DFT results

Within r2SCAN meta-GGA, SnGeSi2O8 in P3, no. 143 (remark: doubtful: the cell and its end members may not have kept one structure) is found to have a ΔH_mix relative to GeSiO4 (P321) and SnSiO4 (P321) of -7.601 meV per atom.